Formula, Space group, Method, net spin moment [μ_B/atom]
CeYCu2O2Te2, P4mm, r2SCAN, 0.00
niobium manganese phosphide (Nb5Mn4P4), I4/m, r2SCAN, 0.00
Ti-V-Rh compound TiVRh2, Amm2, r2SCAN, 0.00
scandium ruthenium antimonide (Sc6RuSb2), P-62m, r2SCAN, 0.07
manganese iron chromium selenide (MnFeCrSe4), P4122, r2SCAN, 0.43
magnesium vanadium oxide (MgV3O7), Pnma, r²SCAN+U, 0.00
Y3FeNi8, R-3m, r2SCAN, 0.36
radium nickel plutonium oxide (Ra2NiPuO6), Fm-3m, r²SCAN+U, 0.40
protactinium manganese hydride (PaMnH5), Immm, r2SCAN, 0.01
YSc5In4, P4/mmm, r2SCAN, 0.00
Ti-Ni-Ru-Ga compound TiNiRuGa, F-43m, r2SCAN, 0.20
cobalt scandium tin oxide (Co2ScSnO6), R3, r²SCAN+U, 0.30
Cs2AgCaF6, P4/mmm, r2SCAN, 0.00
V-Zn compound VZn15, P-6m2, r2SCAN, 0.00
MgTiMo(PO4)3, R3c, r²SCAN+U, 0.17
cadmium plutonium fluoride (CdPuF6), Fm-3m, r2SCAN, 0.00